First-principles data

CaMnFeP₂ (space group I4̄m2, No. 119) by SevenNet-0 (machine-learned potential) → formation energy from the elements -0.83 eV/atom
technetium(IV) oxide (TcO₂) (space group P4₂/mnm, No. 136) by MACE-MPA-0 (machine-learned potential) → formation energy from the elements -1.56 eV/atom; vs observed: TcO2 (monoclinic, P21/c): formation enthalpy = -433 kJ/mol
ordered NbWSe₃.₅Te₀.₅ (space group Cm, No. 8) by r2SCAN+rVV10 (remark: doubtful: it includes the strain energy of another functional's geometry) → formation energy from the elements -0.71 eV/atom
ordered CaBr₀.₅I₁.₅ (space group P3m1, No. 156) by PBE+D3(BJ) → formation energy from the elements -2.03 eV/atom
ordered W₀.₅Mo₀.₅Te₂ (space group Pm, No. 6) by PBE+D3(BJ) → formation energy from the elements -0.18 eV/atom
CoNi₃GeSi (space group P3m1, No. 156) by PET-OMat-S (machine-learned potential) → formation energy from the elements -0.34 eV/atom
Fe5Ga3Sn2 (space group Cmcm) by DFT-PBE → formation energy from the elements -0.03 eV/atom
Ti2SiGe (space group Pmmm) by PET-OMAD-S (machine-learned potential) → formation energy from the elements -0.57 eV/atom
PrCo₆Cu₃Cd₂ (space group P6₃/mmc, No. 194) by DFT-PBE → formation energy from the elements 0.07 eV/atom
Au₃CuSn₄ (space group P2/m, No. 10) by DFT-r2SCAN (remark: doubtful: it includes the strain energy of another functional's geometry) → formation energy from the elements -0.10 eV/atom
Li2TlAl (space group Fm-3m) by DFT-PBEsol → formation energy from the elements -0.15 eV/atom
Hf₂TiNbN₄ (space group R3m, No. 160) by DFT-PBE (remark: doubtful: it includes the strain energy of another functional's geometry) → formation energy from the elements -1.62 eV/atom
Co₂AlSb (space group Pmn2₁, No. 31) by r2SCAN+rVV10 (remark: doubtful: it includes the strain energy of another functional's geometry) → formation energy from the elements -0.02 eV/atom
HfNb2CN2 (space group P-3m1) by MACE-MPA-0 (machine-learned potential) → formation energy from the elements -1.14 eV/atom
Ge₃SnTi₂O₉ (space group P4/mmm, No. 123) by DFT-PBE → formation energy from the elements -1.63 eV/atom
ordered ReS₁.₅Se₀.₅ (space group P3m1, No. 156) by revTPSS (remark: doubtful: it includes the strain energy of another functional's geometry) → formation energy from the elements -0.21 eV/atom
Cd₂ReC₂ (space group Imm2, No. 44) by PET-OMat-S (machine-learned potential) → formation energy from the elements 0.99 eV/atom
ordered InSe₀.₅S₀.₅, 2D sheet by WC → formation energy from the elements -0.49 eV/atom
FeN (space group Fm-3m) by MACE-MPA-0 (machine-learned potential) (remark: not the ground state) → formation energy from the elements 0.21 eV/atom
AgInOS (space group R3m) by DFT (LDA) (remark: doubtful: it includes the strain energy of another functional's geometry) → formation energy from the elements -0.70 eV/atom
PbCdTe₂ (space group Pmn2₁, No. 31) by DFT-r2SCAN (remark: doubtful: it includes the strain energy of another functional's geometry) → formation energy from the elements -0.41 eV/atom
ZrRuNiSi2 (space group I-4m2) by SCAN (remark: doubtful: it includes the strain energy of another functional's geometry) → formation energy from the elements -0.84 eV/atom
Ge₂SbAlTe₅ (space group P3m1, No. 156) by SCAN (remark: doubtful: it includes the strain energy of another functional's geometry) → formation energy from the elements -0.14 eV/atom
ordered Ga₀.₈₇₅Al₀.₁₂₅As (space group P3m1, No. 156) by DFT-PBEsol → formation energy from the elements -0.32 eV/atom